{"formula": "alpha-GeTe", "sg": "R3m", "case": "(01-15) surface", "xc": "r²SCAN+rVV10", "semi-local DFT electron affinity (EA) [eV]": 4.13, "semi-local DFT ionization potential (IP) [eV]": 4.68, "experiment": "GeTe (R3m): electron affinity 4.2 eV (2e+20 carriers per cm³, from Al-Al2O3-GeTe junction, tunnelling)"}
{"formula": "OsAl31Sb8As24", "sg": "Cm", "xc": "r²SCAN+rVV10", "net magnetic moment μ [μ_B/atom]": 0.00}
{"formula": "Zr4O (zirconium oxide)", "sg": "No. 148", "xc": "r2SCAN meta-GGA", "volume [Å³/atom]": 19.1}
{"formula": "SrP2", "sg": "P21/c", "xc": "r2SCAN meta-GGA", "formation energy from the elements [eV atom⁻¹]": -0.95}